DFT results

HISS run on wurtzite GaAs finished: computed smallest direct gap = 1.776 eV; vs experiment: GaAs (F-43m): band gap = 1.35 eV (direct)
SevenNet-l3i5 (machine-learned potential) run on GeHfO4 [C222_1] finished: ΔEf = -2.48 eV/atom